second TS in HCl-induced cleavage of the Zr-O bond of Zr(OSiH3)2(OH)-OSiH3 in water (cluster model of an Zr silicate), 3 further explicit waters, etchant at 1 mol/L, its parts already together, a path on which the metal first binds the new group; at this point: 3 H transfers; ωB97M-V/SMD//B3LYP-D4; Zr-O Wiberg bond order (bond to the leaving group): 0.53; intrinsic atomic orbital charge on the central Zr: 1.63 e; intrinsic atomic orbital charge on the leaving O: -0.97 e
fourth TS on the aqueous pathway for HF-induced Zr–O bond cleavage in the Zr(OH)3–OZr(OH)3 cluster representing ZrO2, 4 further explicit waters, etchant at 1 mol/L, a path on which the metal first binds the new group; at this point: Zr-O breaks; ωB97M-V/SMD//B3LYP-D4; Zr-O Wiberg bond order (bond to the leaving group): 0.12; intrinsic atomic orbital charge on the central Zr: 1.79 e; intrinsic atomic orbital charge on the leaving O: -0.70 e
fourth transition state in the aqueous cleavage of the Zr-O bond of Zr(OH)3-OZr(OH)3 (a cluster model of ZrO2) by HF2⁻, 1 further explicit water, etchant at 1 mol/L, a path on which the metal first binds the new group; at this point: Zr-O breaks; ωB97M-V/SMD//B3LYP-D4; Zr-O Wiberg bond order (bond to the leaving group): 0.06; intrinsic atomic orbital charge on the central Zr: 1.82 e; intrinsic atomic orbital charge on the leaving O: -0.86 e
TS1 (Zr(OH)2F-OZr(OH)3 + HF, Zr–O cleavage, ZrO2 cluster model, aq.), 3 further explicit waters, etchant at 1 mol/L, a path on which the metal first binds the new group; at this point: Zr-F forms; ωB97M-V/SMD//B3LYP-D4; Zr-O Wiberg bond order (bond to the leaving group): 0.93; intrinsic atomic orbital charge on the central Zr: 1.80 e; intrinsic atomic orbital charge on the leaving O: -0.81 e; Zr-F Wiberg bond order (forming bond): 0.06
initial intermediate in aqueous-phase Zr–O bond breaking by H2SO4 in the Zr(OH)3–OZr(OH)3 cluster model of ZrO2, 3 further explicit waters, etchant at 1 mol/L, its parts already together, a path on which the metal first binds the new group; at this point: with the bond whole and a new group other than water on the metal; ωB97M-V/SMD//B3LYP-D4; Zr-O Wiberg bond order (bond to the leaving group): 0.94